Simulation summary

| Formula | Case | Theory | Remark | Ge 3d5/2 core-level binding energy (CLBE, from the surface's pre-adsorption vacuum level, aligned to one measured peak) [eV] | Ge 3d5/2 core-level shift with respect to the substrate line [eV] | Initial-state component of the Ge 3d5/2 binding energy shift with respect to the substrate line [eV] | Ge 3d5/2 final-state shift vs. the substrate line [eV] |
|---|---|---|---|---|---|---|---|
| clean Ge(100)-p(2×2) surface with asymmetric dimers | surface Ge atom (bonded to 3 Ge, and to N of the adsorbate; 0.4 Å below the adsorbate-free surface's top heavy atom) beside the adsorbed product of the step SiH2(NEt2)2 → SiH2(NEt2)* + NEt2*, surface coverage 0.78 nm⁻² | r²SCAN ΔSCF on r²SCAN+rVV10 geometries | its lab check passed, but had no case like this; a 3p hole stands in for the 3d one; the product may have lower forms | 34.11 | 0.31 | 0.12 | 0.19 |